B5N3Sb2 (Imm2) by mBEEF -> power reflection coefficient at 589 nm 62.58 %, k at 589 nm 2.845, 193 nm refractive index 1.865, k at 193 nm 1.695
Sn2SrS3 (I4/mmm), cell parameters taken from CaSn2S3 by PBEsol -> power reflection coefficient at 589 nm 48.26 %, 589 nm refractive index 3.802, k at 589 nm 2.516, 193 nm refractive index 1.714, k at 193 nm 1.923
Sr2NaNSe (P4/mmm) by CAM-B3LYP -> power reflection coefficient at 589 nm 11.55 %, 589 nm refractive index 2.029, k at 589 nm 0.000, 193 nm refractive index 2.470, k at 193 nm 0.412
AlIr (P4/mmm) by OFR2 -> power reflection coefficient at 589 nm 45.68 %, 589 nm refractive index 2.890, k at 589 nm 2.479, 193 nm refractive index 2.598, k at 193 nm 1.347
NbSrO3 (R-3c) by TASK -> power reflection coefficient at 589 nm 79.24 %, 589 nm refractive index 0.140, k at 589 nm 1.181, 193 nm refractive index 2.331, k at 193 nm 0.970
P3O4Br (P4/mmm) by LAK -> power reflection coefficient at 589 nm 33.99 %, 589 nm refractive index 3.489, k at 589 nm 0.996, 193 nm refractive index 1.983, k at 193 nm 1.911
AlPt (P4/nmm) by r²SCAN -> power reflection coefficient at 589 nm 58.87 %, 589 nm refractive index 1.647, k at 589 nm 3.002, k at 193 nm 1.784
AlNi2V (Fm-3m) by OFR2 -> power reflection coefficient at 589 nm 53.57 %, 589 nm refractive index 5.008, k at 589 nm 2.655, 193 nm refractive index 1.774, k at 193 nm 1.907
BiCaO2I (I4mm) by HSE06+BSE -> power reflection coefficient at 589 nm 19.65 %, 589 nm refractive index 2.592
Mg2CaNAs (P4/mmm) by LDA -> power reflection coefficient at 589 nm 36.48 %, 589 nm refractive index 3.787, k at 589 nm 0.966, 193 nm refractive index 1.468, k at 193 nm 1.905
CuRhSe2 (R-3m) by r²SCAN -> power reflection coefficient at 589 nm 67.12 %, 589 nm refractive index 2.513, k at 589 nm 4.270, 193 nm refractive index 1.471, k at 193 nm 1.750
Be4TeO3 (Amm2) by HSE06 -> power reflection coefficient at 589 nm 16.44 %, 589 nm refractive index 2.341, k at 589 nm 0.209, 193 nm refractive index 2.562, k at 193 nm 1.190